DFT results

At the HSE06 level, Mg4LaY in F-43m (-3% biaxial strain in the (110) plane) shows a volume of 26.2 Å³/atom.

At the revTPSS level, HfNbCN in P-6m2 shows a calculated VBM–CBM gap of 0.00 eV.

According to PBEsol, Li₄Mg₃ZnAs₄ in P-43m has a volume of 18.8 Å³/atom.

According to SevenNet-l3i5 (machine-learned potential), NiCuTe in F-43m (pressure: 15 GPa) has a min. optical phonon freq. at Γ (imag. as negative) of 123.6 cm⁻¹.

At the HSE06 level, w-boron nitride (strained +1.12% in shear between [1-100] and [11-20]) shows a min. optical phonon freq. at Γ (imag. as negative) of 487.2 cm⁻¹.

According to TPSS, Ru₂GaAl in Fm-3m has a N(E) within ~0.2 eV of EF of 0.839 states/eV per atom and a Fermi velocity averaged over the Fermi surface of 4.982 10⁵ m/s.

At the PBEsol+SOC level, HfRh₂Ni in P4/mmm shows a N(E) within ~0.2 eV of EF of 1.041 states/eV per atom.

According to PBEsol, TiNb₂RuN₄ in P-3m1 (cell parameters taken from TiMo₂RuN₄) has a N(E) within ~0.2 eV of EF of 0.549 states/eV per atom.

According to SCAN, RhPt in P4/nmm has a calculated VBM–CBM gap of 0.00 eV.

At the PBEsol level, cubic aluminum nitride in F-43m (pressure: 3 GPa) shows a mean phonon thermal conductivity κph at a temperature of 300 K of 309.5 W/mK and a mean phonon thermal conductivity κph at 300 K, excluding phonon-isotope scattering of 310.1 W/mK. Experimentally, AlN (P63mc) at ambient pressure has a thermal conductivity of 180 W/(m K) (substrate ceramic).

At the r²SCAN-L level, Ga₂NP in Pmn2₁ shows a calculated VBM–CBM gap of 0.00 eV.

According to PET-MAD-S 1.6+D3(BJ) (machine-learned potential), Cd₅ZnSe₂S₂Te₂ in Cm has a bulk modulus B0 of 51 GPa.

At the LDA level, NbWRu₆Si₄ in I4/mmm shows a N(E) within ~0.4 eV of EF of 0.507 states/eV per atom.

At the GLLB-SC level, GaBNP in P3m1 shows a calculated VBM–CBM gap of 0.81 eV.

At the r2SCAN level, delafossite YCuO₂ in R-3m shows a mean phonon thermal conductivity κph at a temperature of 300 K of 22.12 W/mK, an in-plane (⊥ c) lattice thermal conductivity at 300 K of 19.95 W/mK, a κL along the c axis at 300 K of 26.44 W/mK and a mean phonon thermal conductivity κph at 300 K, excluding phonon-isotope scattering of 22.50 W/mK.

At the PBEsol level, CsNa₂BiBr₆ in R3 (-2.4% (0001) biaxial strain) shows a volume of 33.9 Å³/atom.

According to rVV10, SnMoS₄ in Cm (+4.5% biaxial strain in (100), no Poisson relaxation) (remark: without LO-TO splitting) has a highest optical phonon frequency at Γ of 349 cm⁻¹.

According to HSE06, Pb₅S₂Se₃ in R3m has a calculated direct band gap of 1.956 eV and a reciprocal of the direction-averaged inverse hole effective mass of 0.663 m0.

At the r²SCAN+SOC level, SnSi₄C in Imm2 shows an enthalpy of formation of 0.36 eV atom⁻¹.

According to HSE06, In4AsBi3 in R3m (on the lattice of Ga4AsBi3) has a calculated VBM–CBM gap of 0.00 eV.

According to PBEsol, BaLaHf₂O₅ in P4/mmm (remark: doubtful) has a λe-ph of 0.431.

At the r²SCAN+SOC level, Ba₂Au in P-3m1 shows a volume of 50.4 Å³/atom.

At the HSE06 level, BaZnGe in P6₃/mmc (+2.4% (0001) biaxial strain) shows a N(E) within ~0.2 eV of EF of 0.069 states/eV per atom, a strain energy of 9.832 meV/atom and a mean in-plane stress (negative in compression) of 2.274 GPa.

According to HSE06+BSE, monoclinic barium carbonate in P2₁/m (pressure: 8 GPa) has a binding energy of the lowest zero-momentum exciton of 2.094 eV and a refractive index at λ = 589 nm from the Bethe–Salpeter equation of 1.916. In the lab, BaCO3 (Pnma) at ambient pressure shows a refractive index of 1.6 (pigment).